Simulation summary

Compound, Space group, Method, Refractive index at 589 nm
TlTcH2Cl8, "C2/m, No. 12", r2SCAN+rVV10 shifted to the HSE06 gap, 2.27
Na2TiSb2S6, "C2/m, No. 12", r2SCAN shifted to the HSE06 gap, 1.98